Computed values

When monoclinic PtReS4 (P2/m) (4 GPa) is calculated with PBE, the electronic density of states near the Fermi level (within about 0.2 eV) is 0.523 states/eV per atom.

When tetragonal Pb2HfRuO6 (P4/mmm) is calculated with r2SCAN, the electronic density of states near the Fermi level (within about 0.2 eV) is 0.233 states/eV per atom, the spin polarization near the Fermi level is -87.61 % and the largest atomic spin magnetic moment is 1.210 Bohr magnetons.

We ran LDA on tetragonal Pb2SnNbO6 (P4/mmm) and found that its electronic density of states near the Fermi level (within about 0.2 eV) is 0.368 states/eV per atom.

We ran PBE on PtAgCuNi (Pmmm) and found that its electronic density of states near the Fermi level (within about 0.2 eV) is 0.706 states/eV per atom, its mean Fermi velocity ⟨vF⟩ is 3.875 10⁵ m/s and its spin polarization near the Fermi level is -19.17 %.